Simulation summary

Cu$_{2}$AgPt(110) surface (P4/mmm, no. 123) (3.9 Å film) was studied in HSE06 hybrid DFT, where its calculated bandgap energy equals 0.00 eV. GaHf$_{3}$N(110) surface (Cmcm, no. 63) (9.5 Å film) was studied in r2SCAN meta-GGA, where its calculated bandgap energy equals 0.00 eV. PdS(101) surface (P4$_{2}$/mmc, no. 131) (9.1 Å film) was studied in HISS, where its calculated bandgap energy equals 1.70 eV. Experiment gives bulk PdS (P42/m) a band gap of 1.6 eV. Within r2SCAN+rVV10+SOC, the (110) surface of TaPtZn2 (P4mm) (8.0 Å film) is found to have a calculated bandgap energy of 0.00 eV. Within HSE06+D3(BJ), a 2D sheet of Rh$_{2}$BaF$_{12}$ (P$\bar{1}$, no. 2) (2 layers) is found to have a calculated bandgap energy of 2.00 eV. Within DFT (PBEsol), the (100) surface of CaZn2GaAl (Imm2) (6.1 Å film) is found to have a calculated bandgap energy of 0.00 eV. InAgMg$_{2}$S$_{4}$ (Fmm2, no. 42) was studied in GW (G0W0@r2SCAN), where its calculated bandgap energy equals 3.13 eV. Within HSE06 hybrid DFT, Sc$_{3}$As$_{2}$Se(010) surface (Immm, no. 71) (10.8 Å film) is found to have a calculated bandgap energy of 0.00 eV. Within B3LYP, Ba$_{2}$Zn$_{2}$PBiO (P1, no. 1) is found to have a calculated bandgap energy of 1.24 eV. Within HISS, In$_{2}$Sc$_{3}$Mg(10$\bar{1}$0) surface (P$\bar{3}$m1, no. 164) (8.6 Å film) is found to have a calculated bandgap energy of 0.00 eV. Within HSE06 hybrid DFT, Ni$_{4}$Nb (Imma, no. 74) is found to have a calculated bandgap energy of 0.00 eV. Sn$_{4}$AuIr (P4/mmm, no. 123) was studied in OFR2, where its calculated bandgap energy equals 0.00 eV. A (110) film of MgScZr2 (about 9 Å thick, with Li for the outermost Mg) was studied in HISS+SOC, where its calculated bandgap energy equals 0.00 eV. Within M05, Ba4NaAgLi2Te4F4 (I-42m) is found to have a calculated bandgap energy of 4.39 eV. Pt$_{4}$RuW$_{5}$ (P4/mmm, no. 123) was studied in DFT-LDA, where its calculated bandgap energy equals 0.00 eV. Within DD-r2SCANH, In$_{2}$SrS$_{4}$ (I422, no. 97) is found to have a calculated bandgap energy of 3.89 eV.